Calculations on a C atom (in a molecule with no bond to the surface; bonded to 3 H and C; 0.5 Å below the adsorbate-free surface's top heavy atom) of intact adsorbed Hf(MeCp)2Me(OMe) on (101)-oriented α-cristobalite SiO2 with surface concentrations of 2.4 × 10¹⁴ OSi(CH3)3/cm² and 2.4 × 10¹⁴ OH/cm² (adsorption density 0.61 nm⁻²) with HSE06 ΔSCF on r2SCAN+rVV10 geometries (remark: its lab check passed, but had no case like this; one of several forms of this termination) yield a C 1s binding energy (referenced to the vacuum level of the adsorbate-free surface, calibrated to one measured line) of 289.12 eV.

With r2SCAN ΔSCF on r2SCAN+rVV10 geometries, we obtain for a C atom (bonded to 2 H, N and C; one of 2 alike) of intact adsorbed HNEt2 on clean (0001)-oriented α-Al2O3 surface (adsorption density 0.73 nm⁻²) a C 1s binding energy (referenced to the vacuum level of the adsorbate-free surface, calibrated to one measured line) of 291.54 eV.

With PBEsol ΔSCF on r2SCAN+rVV10 geometries, we obtain for a C atom (in C10H14IrO4; bonded to 3 H and C; one of 4 alike) of the adsorbed product of the step O-H* + Ir(acac)3 → O-Ir(acac)2* + Hacac on HfO2(-111) (monoclinic, hydroxylated, 2.3 terminal OH nm⁻² + 2.3 bridging OH nm⁻²) (adsorption density 0.76 nm⁻²) (remark: its lab check passed, but had no case like this; the product may have lower forms) a C 1s binding energy (referenced to the vacuum level of the adsorbate-free surface, calibrated to one measured line) of 290.07 eV.

Calculations on a C atom (bonded to O and W, and to 3 W of the surface; C-O 1.27 Å, C-W 2.23 Å, C-surface W 2.08 to 2.65 Å) of intact adsorbed W(CO)6 on clean W(110) surface (adsorption density 0.88 nm⁻²) with PBEsol ΔSCF on r2SCAN+rVV10 geometries (remark: its lab check passed, but had no case like this; partly dissociated, with a bond stretched by over 18%; at best metastable, as a reacted form is lower) yield a BE(C 1s) relative to the Fermi edge with single-line experimental calibration of 285.18 eV.

Calculations on a C atom (in C5H5Mg; bonded to H, 2 C and Mg; one of 5 alike) of the adsorbed product of the step O-H* + MgCp2 → O-Mg(C5H5)* + CpH on germanium (100) surface (2×1) whose dimers each carry one hydrogen atom and one OH group, with all the groups on the same side of the row (adsorption density 0.78 nm⁻²) with HSE06 ΔSCF on r2SCAN+rVV10 geometries (remark: its lab check passed, but had no case like this; the product may have lower forms) yield a C 1s binding energy (referenced to the vacuum level of the adsorbate-free surface, calibrated to one measured line) of 288.66 eV.

Calculations on a C atom (in C5H13AlO; bonded to 3 H and C; one of 2 alike) of reacted AlMe2(OiPr) (turned into C5H14AlO2 (with OH from the slab, on Si)) on Si0.5Ge0.5(100), with OH on each dimer's Si and H on its Ge, on alternate sides of the row (coverage 0.82 per nm²) with r2SCAN ΔSCF on r2SCAN+rVV10 geometries (remark: its lab check passed, but had no case like this; one random arrangement of the alloy; other products may be lower) yield a C 1s binding energy (referenced to the vacuum level of the adsorbate-free surface, calibrated to one measured line) of 288.97 eV.

With r2SCAN ΔSCF on r2SCAN+rVV10 geometries, we obtain for a C atom (in C9H9O3Ru; bonded to 2 H, C and Ru; C-C 1.43 Å, C-Ru 2.18 Å) of the adsorbed product of the step Ru(dmbd)(CO)3 → C9H9O3Ru* + H* (Ru(dmbd)(CO)3 dissociates at a C-H bond of one of the diene's methyls; dmbd = 2,3-dimethylbutadiene) on O-covered Pt(111) (0.25 ML, fcc sites, 2×2) (adsorption density 0.94 nm⁻²) (remark: its lab check passed, but had no case like this; the program warned about the relaxation's electronic state; the product may have lower forms) a BE(C 1s) relative to the Fermi edge with single-line experimental calibration of 283.76 eV.

With PBEsol ΔSCF on r2SCAN+rVV10 geometries, we obtain for a C atom (bonded to 2 C and N) of intact adsorbed aniline on adsorbate-free Si(111) (2×2) surface with adatoms and rest atoms (adsorption density 0.65 nm⁻²) (remark: the real surface's full reconstruction is left out) a C 1s binding energy (referenced to the vacuum level of the adsorbate-free surface, calibrated to one measured line) of 290.15 eV.

With r2SCAN ΔSCF on r2SCAN+rVV10 geometries, we obtain for a C atom (bonded to 3 H and In; C-In 2.17 Å) of intact adsorbed InMe3 on clean (10-10)-oriented GaN surface (adsorption density 1.01 nm⁻²) (remark: its lab check passed, but had no case like this; at best metastable, as a reacted form is lower) a C 1s binding energy (referenced to the vacuum level of the adsorbate-free surface, calibrated to one measured line) of 288.25 eV.

With r2SCAN ΔSCF on r2SCAN+rVV10 geometries, we obtain for a C atom (in C4H12N2Sn; bonded to 3 H and N; C-N 1.47 Å; one of 2 alike) of reacted Sn(NMe2)4 (split into C4H12N2Sn (on Al and N), C2H6N (on Al and N) and C2H6N (on Al)) on clean (10-10)-oriented AlN surface (adsorption density 0.59 nm⁻²) (remark: its lab check passed, but had no case like this; other products may be lower) a C 1s binding energy (referenced to the vacuum level of the adsorbate-free surface, calibrated to one measured line) of 290.29 eV.

With r2SCAN ΔSCF on r2SCAN+rVV10 geometries, we obtain for a C atom (bonded to 2 H and 2 C) of intact adsorbed EtCOOH on bare monoclinic-phase ZrO2 (-111) substrate (adsorption density 0.75 nm⁻²) (remark: its lab check passed, but had no case like this; at best metastable, as a reacted form is lower; a bond of the surface opens) a C 1s binding energy (referenced to the vacuum level of the adsorbate-free surface, calibrated to one measured line) of 289.92 eV.

Calculations on a C atom (bonded to 3 H and N; one of 6 alike) of intact adsorbed HfCp(NMe2)3 on clean (110)-oriented GaAs surface (adsorption density 0.74 nm⁻²) with HSE06 ΔSCF on r2SCAN+rVV10 geometries (remark: its lab check passed, but had no case like this) yield a C 1s binding energy (referenced to the vacuum level of the adsorbate-free surface, calibrated to one measured line) of 290.27 eV.

Calculations on a C atom (in C11H10Co2O5; bonded to 2 C and 2 Co) of the adsorbed product of the step CCTBA → CO* + C11H10Co2O5* (CCTBA dissociates at its Co-C bond) on clean (100)-oriented TiN surface (adsorption density 0.86 nm⁻²) with r2SCAN ΔSCF on r2SCAN+rVV10 geometries (remark: its lab check passed, but had no case like this; the product may have lower forms; a charge-transfer final state, so the main line may lie higher) yield a BE(C 1s) relative to the Fermi edge with single-line experimental calibration of 284.41 eV.

With RPBE ΔSCF on r2SCAN+rVV10 geometries, we obtain for a C atom (in C10H24N3W; bonded to N and 3 C; one of 2 alike) of reacted W(NtBu)2(NMe2)2 (split into C10H24N3W (on Mo) and C2H6N (on Mo)) on clean Mo(110) surface (adsorption density 0.65 nm⁻²) (remark: its lab check passed, but had no case like this; other products may be lower) a BE(C 1s) relative to the Fermi edge with single-line experimental calibration of 286.11 eV.

Calculations on a C atom (in a molecule with no bond to the surface; bonded to 3 H and N; one of 2 alike) of intact adsorbed SiMe3(NMe2) on (0001) surface of ruthenium with every fcc hollow occupied by one hydrogen atom (adsorption density 0.99 nm⁻²) with RPBE ΔSCF on r2SCAN+rVV10 geometries (remark: its lab check passed, but had no case like this) yield a BE(C 1s) relative to the Fermi edge with single-line experimental calibration of 285.08 eV.

Calculations on a C atom (in C2H6Ga; bonded to 3 H and Ga; C-Ga 1.97 Å) of the adsorbed product of the step O-H* + GaMe3 → O-GaMe2* + CH4 on hydroxylated bixbyite In2O3(111), with 3.4 bridging OH per nm² (coverage 0.56 per nm²) with r2SCAN ΔSCF on r2SCAN+rVV10 geometries (remark: its lab check passed, but had no case like this; the product may have lower forms) yield a C 1s binding energy (referenced to the vacuum level of the adsorbate-free surface, calibrated to one measured line) of 288.24 eV.

With PBEsol ΔSCF on r2SCAN+rVV10 geometries, we obtain for a C atom (in C8H21N3Ta; bonded to N and 3 C) of the adsorbed product of the step N-Ta(NtBu)(NEt2)2* + NH3 → N-Ta(NtBu)(NH2)(NEt2)* + HNEt2 (earlier: Ta(NtBu)(NEt2)3 binds at N-H and loses NEt2 as HNEt2) on β-Si3N4(0001) surface with 6.0 NH2 and 6.0 NH groups per nm² (adsorption density 0.67 nm⁻²) (remark: its lab check passed, but had no case like this; the product may have lower forms) a C 1s binding energy (referenced to the vacuum level of the adsorbate-free surface, calibrated to one measured line) of 290.26 eV.

With HSE06 ΔSCF on r2SCAN+rVV10 geometries, we obtain for a C atom (bonded to 3 H and C; one of 2 alike) of intact adsorbed acetone on a-Si2N2O with 1.7 NH2/nm², 3.4 OH/nm² and 3.4 NH/nm² (adsorption density 0.85 nm⁻²) (remark: its lab check passed, but had no case like this; one small patch, and a learned potential made the glass; the surface is metastable, as it has a lower form) a C 1s binding energy (referenced to the vacuum level of the adsorbate-free surface, calibrated to one measured line) of 289.95 eV.

Calculations on a C atom (bonded to H and 2 C; one of 5 alike) of intact adsorbed aniline on clean (111)-oriented Cu2O surface (adsorption density 0.81 nm⁻²) with r2SCAN ΔSCF on r2SCAN+rVV10 geometries (remark: its lab check passed, but had no case like this; another termination may be more stable; the surface is metastable, as it has a lower form; includes a rearrangement of the slab; less sure, as electrons probably drifted into a level that the hole pulls down) yield a C 1s binding energy (referenced to the vacuum level of the adsorbate-free surface, calibrated to one measured line) of 289.86 eV.

Calculations on a C atom (in C9H17N2Zr; bonded to 3 H and N; one of 4 alike) of the adsorbed product of the step O-H* + ZrCp(NMe2)3 → O-Zr(C5H5)(NMe2)2* + HNMe2 on hydroxylated wurtzite ZnO(0001), with 5.6 bridging OH per nm² (coverage 0.92 per nm²) with PBEsol ΔSCF on r2SCAN+rVV10 geometries (remark: its lab check passed, but had no case like this; the slab has an unscreened polarization field; the slab's own field lowers the top's lines by roughly 0.2 eV against the substrate's; the product may have lower forms) yield a C 1s binding energy (referenced to the vacuum level of the adsorbate-free surface, calibrated to one measured line) of 288.20 eV.

With PBEsol ΔSCF on r2SCAN+rVV10 geometries, we obtain for a C atom (in C4F3; bonded to 2 C, and to La of the surface) of reacted hexafluorobutadiene (split into 3 × F (on La) and C4F3 (on La and O)) on adsorbate-free hexagonal La2O3(0001) (adsorption density 0.83 nm⁻²) (remark: its lab check passed, but had no case like this; other products may be lower; a little less sure, as it converged slowly) a C 1s binding energy (referenced to the vacuum level of the adsorbate-free surface, calibrated to one measured line) of 289.21 eV.

Calculations on a C atom (bonded to H and 2 N; C-N 1.33 to 1.34 Å) of intact adsorbed 1,2,4-triazole on TiO2(001) (anatase, hydroxylated, terminal OH at 4.7 nm⁻²) (adsorption density 0.78 nm⁻²) with r2SCAN ΔSCF on r2SCAN+rVV10 geometries (remark: the real surface's full reconstruction is left out) yield a C 1s binding energy (referenced to the vacuum level of the adsorbate-free surface, calibrated to one measured line) of 291.92 eV.